[DFT (r2SCAN)] a-InGaO (In:Ga = 1:1), H on metal at an O vacancy holding one H (charge -1; with two electrons trapped on metals) (remark: such values missed their lab check, which had only other elements; a learned potential made the glass; some sites may ionize in a larger cell; some sites aren't minima in HSE06; some sites include a lasting rearrangement of the glass; most sites are probably less stable than at charge +1): ²H quadrupole coupling constant magnitude C_Q averaged over the 7 sites where the ²H bonds to 2 In = 0.054 MHz, size of the quadrupole coupling C_Q of ²H, mean over the 15 sites where it's bonded to 1 In and 1 Ga = 0.074 MHz
[DFT (r2SCAN)] amorphous In-Zn oxide (In:Zn = 1:2), hydroxyl's H at interstitial H (charge +1) (remark: such values missed their lab check, which had only other elements; a learned potential made the glass; some sites aren't minima in HSE06; some sites include a lasting rearrangement of the glass): ²H C_Q magnitude (mean of the 9 sites on O bonded to 1 In and 2 Zn) = 0.257 MHz, size of the quadrupole coupling C_Q of ²H, mean over the 6 sites where its O is bonded to 3 Zn = 0.183 MHz